Computed values

Rb5MnGe8 (R-3m) by DFT (PBE) -> enthalpy of formation -0.09 eV per atom